Computed values

Calculations on the gas-phase dissociation RuCpMe(CO) → RuCpMe + CO with B2GP-PLYP-D3(BJ)//ωB97X-D3(BJ) (remark: not checked against measurements) yield a 0 K bond dissociation energy of 2.12 eV.

Calculations on a zirconium substitutional on boron in c-BN (defect charge of +1) with HSE06 (partly with r2SCAN force constants) + T-matrix (remark: not checked against measurements; the defect's scattering is probably a little low; a weak resonance can come from the cell's size; from a small supercell, whose images affect the defect strongly) yield a frequency of resonant phonon scattering of 4.4 THz.

Calculations on the gas-phase reaction [AlCl2(OH)]2 → 2 AlCl2(OH) with r2SCAN-D4//PBE0-D3(BJ) (remark: not checked against measurements) yield a ΔH_298K of dissociation of 265.7 kJ mol⁻¹.

Calculations on an In atom (bonded to 5 O at 2.11 to 2.18 Å) in indium gallium oxide (amorphous, 3 In per 1 Ga) (quenched sample no. 2, free of defects) with LAK on r2SCAN geometries (remark: such values missed their lab check, which had only other elements; a learned potential made the glass; the sign means little, as η is near 1) yield a C_Q (e²qQ/h) of ¹¹⁵In of -182 MHz.

Calculations on the etch step *NbCl + *Cl → NbCl2(g) (the Nb is an adatom, and takes Cl from the terrace) on Nb(110) + 3.3 Cl nm⁻² (terrace) (A = 1.23 nm² per surface cell) with RPBE//r2SCAN+rVV10 (remark: not checked against measurements; its electronic state is in doubt; the saddle may be that of another motion) yield an activation barrier of 0.38 eV and a reverse activation energy from the adsorbed products of 0.14 eV.

Calculations on the gas-phase ion-pair formation e⁻ + Sn(SH)3 → Sn(SH)2⁺ + SH⁻ + e⁻ with PBE0-D3(BJ)//ωB97X-D3(BJ) (remark: not checked against measurements) yield a thermochemical threshold at 0 K of 7.87 eV.

With r2SCAN, we obtain for NiAl (CsCl prototype), Σ5 (310)[001] symmetric tilt GB, Ag on Ni site (site of lowest segregation energy, one solute atom per 0.78 nm²) a minimum Ag-Al distance from the solute of 2.62 Å, a minimum Ag-Ni distance from the solute of 2.88 Å and a site volume of the Ag solute from Voronoi tessellation of 14.8 Å^3.

Calculations on the gas-phase reaction Ge(NMe2)4 + H2S → Ge(NMe2)3(SH) + HNMe2 with ωB97M-V//PBE0-D3(BJ) (remark: not checked against measurements) yield a reaction enthalpy at 298 K of -30.4 kJ mol⁻¹, a reaction Gibbs energy, Δ$_r$G, at T = 298 K and p = 1 bar of -44 kJ mol⁻¹, a reaction Gibbs energy, Δ$_r$G, at T = 500 K and p = 1 bar of -54 kJ mol⁻¹ and a reaction Gibbs energy, Δ$_r$G, at T = 700 K and p = 1 bar of -64 kJ mol⁻¹.

Calculations on the reaction pyrrole → C4H4N* + H* (by C-H scission) on W(110) (clean surface) (supercell area 1.13 nm², p$_{gas}$ = 10 Pa) with transition-state theory on rev-vdW-DF2//r2SCAN+rVV10 (remark: this method missed its lab check on sticking probabilities) yield an Arrhenius activation energy for reaction from the adsorbed state (250 °C) of 0.73 eV, a log10 of the rate constant from the adsorbed state in s⁻¹ at 250 °C of 6.7, a common logarithm of the rate coefficient for the reverse process (per second) at 250 °C of 2.9 and a log10 of the reaction probability per impingement at T = 250 °C of 0.0.

With r2SCAN-D4//ωB97X-D3(BJ), we obtain for the gas-phase dissociative electron attachment e⁻ + ZnEt2(NCMe) → ZnEt(NCMe)⁻ (as loosely held pieces) + C2H5 (NCMe: acetonitrile) (remark: not checked against measurements) a thermochemical threshold at 0 K of 1.65 eV.

Calculations on an isolated neutral Al–Au atom pair (head-on impact, CM-frame energies, lowest electronic state obtained) with scalar-relativistic PBE0 (remark: not checked against measurements) yield an apsis of the collision at 1000 eV of 0.568 Å and an apsis of the collision at 3000 eV of 0.3951 Å.

Calculations on a zinc substitutional on aluminum in TiAl$_3$ (space group #139) (lowest-energy inequivalent site) with r2SCAN yield a net Bader charge of zinc of -0.95 e, a Zn magnetic moment of 0.0 μ_B, a trace of the relaxation volume tensor of -1.1 Å^3, a nearest Zn–Al separation of 2.67 Å and a nearest Zn–Ti separation of 2.89 Å.

With r2SCAN-D4//ωB97X-D3(BJ), we obtain for the gas-phase reaction CH3CH2SH + Si(NH2)4 → NH3 + Si(NH2)3(SCH2CH3) (second reactant: a molecular model of an amino group; surface modeled: silicon nitride) (remark: not checked against measurements; part of the path wasn't followed, so the barrier may be higher) an enthalpy of activation at 298 K (singlet pathway, from separated reactants) of 70.7 kJ mol⁻¹.

Calculations on an O vacancy in amorphous In-Ga-Zn oxide (In:Ga:Zn = 3:1:1) (mean over sites) with HISS + transition-state theory with r2SCAN prefactors (remark: a learned potential made the glass; not checked against measurements) yield a log10 of the vacancy hop rate (s⁻¹), lowest-barrier hop, charge state +2, 100 °C of 4.5, a log10 of the vacancy hop rate (s⁻¹), lowest-barrier hop, charge state +2, 250 °C of 6.8 and a log10 of the vacancy hop rate (s⁻¹), lowest-barrier hop, charge state +2, 400 °C of 8.2.

Calculations on the gas-phase reaction Al(CH3CH(CH2)CH3)2(CH2CHCH2) → Al(CH3CH(CH2)CH3)(CH2CHCH2)(CH3CHCH2) + CH3 with CCSD(T)//PBE0-D3(BJ) (remark: not checked against measurements) yield a reaction enthalpy at 298 K of 321.3 kJ mol⁻¹.

With r2SCAN+rVV10, we obtain for NH3 adsorbed on a full inhibitor layer of (dimethylamino)trimethylsilane (bound by SiMe3(NMe2) + H* → SiC3H9* + C2H7N; 0.7 per nm²) on methylated a-SiO$_2$ representing SiOCH, with surface densities of 2.8 nm⁻² for Si-CH$_3$ and 1.4 nm⁻² for OH (slab cell with a surface area of 1.45 nm²) (remark: one patch of a glass that a learned potential made; the slab may have a lower form) a d(H_ads–O_surf), shortest of 2.54 Å and a net Bader charge of the adsorbed molecule of 0.01 e.

Calculations on the reaction [C5H9O2]* + MoO2Cl2 → Cl* + [C5H9O2]MoO2Cl* at a full inhibitor layer of pivalic acid (bound by tBuCOOH + OH* → C5H9O2* + H2O; 3.6 per nm²) on amorphous Al2O3 with 7.2 OH per nm² (1.11 nm² cell) with r2SCAN+rVV10 (remark: not checked against measurements; a higher saddle may lie on the way; an unconfirmed saddle; one patch of a glass that a learned potential made; the slab has a lower form) yield an apparent activation energy relative to the separated reactants of 1.76 eV and a surface reaction barrier starting from the adsorbed state of 2.08 eV.

With HSE06, we obtain for a nitrogen interstitial in hexagonal La$_2$O$_3$ (remark: a lower state may be missing; r2SCAN misplaces the host's 4f levels; the host's gap may be too narrow; this method missed its lab check) a (+3/+2) thermodynamic transition level above the valence band edge of 1.20 eV, a (+3/+2) thermodynamic transition level below the conduction band edge of 4.07 eV, a (+2/+1) thermodynamic transition level above the valence band edge of 1.65 eV, a (+2/+1) thermodynamic transition level below the conduction band edge of 3.62 eV, a (+1/0) thermodynamic transition level above the valence band edge of 2.28 eV and a (+1/0) thermodynamic transition level below the conduction band edge of 2.99 eV.

With RPBE//r2SCAN+rVV10, we obtain for the reaction Ni(HCOO)* + Cl* → Ni vacancy + NiCl(HCOO)(g) at a top Ni atom (originally bonded to 5 Cl) on NiCl2(10-14) (1.44 nm² cell) (remark: not checked against measurements) a desorption energy of the etching product of 1.24 eV.

With r2SCAN, we obtain for an O atom (bonded to 3 In; 3.83 Å from the defect) at interstitial H (charge -1; as a hydroxyl; nearest metals Zn at 2.4 Å, Ga at 2.5 Å, Ga at 2.6 Å, In at 2.8 Å and Ga at 2.8 Å) in amorphous In-Ga-Zn oxide (In:Ga:Zn = 2:1:2) (remark: not checked against measurements; a learned potential made the glass; the structure isn't a minimum in HSE06; it may ionize in a larger cell; metals trap two of the electrons, and in HSE06 such forms are almost never as stable as charge +1; includes a lasting rearrangement of the glass; without the cell's charged background, about 0.2 eV higher per unit of positive charge; with the core hole its sign may differ) a ΔE$_B$(O 1s, initial state) with respect to the pristine-film O average of -0.38 eV and an initial-state oxygen 1s core-electron binding energy minus that of the same atom without the defect of -0.02 eV.

Calculations on the etch step (*N)2(*NH)SiF + PF5(g) → (*N)2SiF2···*NH(PF4) (PF5 adding across the Si-N back bond (to *NH)) on β-Si$_3$N$_4$(0001) (NH$_2$: 6.0 nm⁻², NH: 6.0 nm⁻²) (1.50 nm² slab model) with r2SCAN+rVV10 (remark: this method missed its lab check on barriers; a higher saddle may lie on the way; other bonds change too; the saddle covers only a later part of the step; the saddle covers only part of the step) yield a back-reaction barrier of 0.12 eV.

Calculations on HfO$_2$ in the tetragonal P42/nmc phase with 6.25% yttrium and 6.25% niobium substitution on the cation sublattice (on a (001) polar-phase template at 0% epitaxial strain, in its own energetically favored orientation, one Hf$_{28}$Y$_2$Nb$_2$O$_{64}$ quasirandom configuration) with r2SCAN+rVV10 (remark: the tetragonal cell is distorted, and is tetragonal only on average) yield an ECN of Y of 7.6, an average bond length of Y of 2.300 Å, an ECN of Hf of 6.5, an average bond length of Hf of 2.128 Å, an ECN of Nb of 4.3 and an average bond length of Nb of 1.913 Å.

Calculations on the band of the bend of GeH bonded to three Si (2 modes per cell) at the reacting site before the step H* + H* → H2(g) (at neighbouring atoms of two dimers in one row (Si-H and Ge-H)) on otherwise uncovered (001) face of silicon in its 2×1 reconstruction (A$_{cell}$ = 2.4 nm²) with PBEsol yield an intensity-weighted centroid of the harmonic frequencies of 540 cm-1.

With r2SCAN with HSE06 band edges, we obtain for a phosphorus substitutional on hafnium in HfZrO$_4$ (space group #65) (remark: this method missed its lab check on levels) a zero-phonon line for hole capture in charge state -1 of 2.93 eV, a lattice reorganization energy λ (h⁺ capture, initial q = -1) of 1.35 eV, an average vibrational quantum for hole capture by a center of charge -1 of 75 meV, a HR factor S, lower limit (h⁺ capture, charge state -1) of 18.1, a classical nonradiative hole-trapping barrier (defect charge -1 before capture) of 0.46 eV and a 300 K emission peak width (FWHM) for capture of a VBM hole by the -1 charge state of 0.79 eV.

Calculations on an O atom (bonded to 2 Ga and 2 Zn; to 2 Ga and 1 Zn without the defect; 3.88 Å from the defect) at interstitial H (charge -1; as H on metal; nearest metals Ga at 1.6 Å, Zn at 2.0 Å, Ga at 2.8 Å, In at 3.0 Å and Ga at 3.3 Å) in a-InGaZnO$_4$ with LAK on r2SCAN geometries (remark: such values missed their lab check; a learned potential made the glass; usually not the lowest form at this charge; includes a lasting rearrangement of the glass; the sign means little, as η is near 1) yield a ¹⁷O QCC (C_Q) of 2.16 MHz.

Calculations on the wet-etch step in which aqueous F⁻ breaks the Zr-O bond of the ZrO$_2$ cluster model Zr(OH)$_3$-OZr(OH)$_3$ (3 additional explicit water molecules, 1 M etchant, pathway in which the metal first binds the incoming group) with ωB97M-V/C-PCM//B3LYP-D4 (remark: this method missed its lab check; includes the metal's uptake of water; the metal may hold too few waters; forms with a further bridge, which can be much lower, were left out) yield a ΔG(separated reactants → reactant complex) at 25 °C of -67.4 kJ mol⁻¹, a relative Gibbs energy of TS1 (Zr-F formation, 25 °C, separated reactants taken as zero) of -42.3 kJ mol⁻¹, a G(intermediate) − G(separated reactants) at 25 °C (bond intact, new non-aqua ligand on the metal) of -128.4 kJ mol⁻¹, a ΔG(isolated reactants → transition state 2) for cleavage of the Zr–O bond at 25 °C of -67.0 kJ mol⁻¹ and a ΔG(separated reactants → product complex) at 25 °C of -113.7 kJ mol⁻¹.

Calculations on perovskite-phase SrTiO$_3$ with Nb occupying 1 of the Ti sites and N occupying 1 of the O sites in 8 formula units (stress-free P1 structure, lowest-energy arrangement identified) with r2SCAN+rVV10 (remark: not checked against measurements) yield an average Sr bond length of 2.740 Å, a shortest Sr bond length of 2.549 Å, an ECoN(Sr) of 11.2, a maximum displacement of strontium atoms from their ideal sites of 0.12 Å, an average Ti bond length of 1.950 Å and a shortest Ti bond length of 1.872 Å.

Calculations on the gas-phase dissociative electron attachment e⁻ + SeH(OEt) → SeH⁻ + OEt with CCSD(T)//ωB97X-D3(BJ) (remark: not checked against measurements; a structure keeps a stray imaginary mode) yield a thermochemical threshold at 0 K of 0.08 eV.

Calculations on interstitial Mo in 4H-SiC (space group P63mc) (4H polytype, charge 0) with r2SCAN (remark: such values missed their lab check) yield an initial-state chemical shift of the C 1s binding energy with respect to the defect-free host, averaged over 3 atoms located 2.2 Å from the center of the defect of 0.22 eV and an initial-state chemical shift of the C 1s binding energy with respect to the defect-free host, averaged over 3 atoms located 2.3 Å from the center of the defect of 0.57 eV.

Calculations on gaseous In(NCO)3 (name: tris(isocyanato)indium) with r2SCAN-D4//ωB97X-D3(BJ) (remark: not checked against measurements) yield a VIE of 10.25 eV, an adiabatic ionization potential of 10.27 eV, an EA_v of 1.12 eV, an adiabatic electron affinity of 2.89 eV and an anion vertical electron detachment energy (VEDE) of 3.79 eV.

With r2SCAN, we obtain for an O atom (bonded to 1 In, 1 Ga and 2 Zn; 2.74 Å from the defect) at an O vacancy (charge 0; the missing O was bonded to 2 In and 2 Zn; nearest metals Zn at 1.7 Å, In at 1.8 Å, In at 2.0 Å, Zn at 2.4 Å and Zn at 3.1 Å) in amorphous In-Ga-Zn-O (In:Ga:Zn = 5:1:6) (remark: such values missed their lab check; a learned potential made the glass) a ¹⁷O QCC (C_Q) of 2.68 MHz and an asymmetry parameter η of the electric field gradient tensor of 0.62.

Calculations on a freestanding (111)-oriented monoclinic HfO$_2$ (P21/c) thin film with a thickness of 5 cation layers (H$_2$O coverage of 6 per 49 Å² on each side) with r2SCAN+rVV10 (remark: not checked against measurements) yield an average metal–oxygen bond distance for surface O bonded to 3 cations of 2.10 Å, a mean net Bader charge of surface O coordinated to 3 metal atoms of -1.31 e, an average metal–oxygen bond distance for surface O bonded to 4 cations of 2.17 Å, a mean net Bader charge of surface O coordinated to 4 metal atoms of -1.35 e, a mean OH–cation bond distance for surface OH with 1 cation neighbour of 2.16 Å and an average net charge from Bader analysis of surface OH coordinated to 1 metal center of -0.69 e.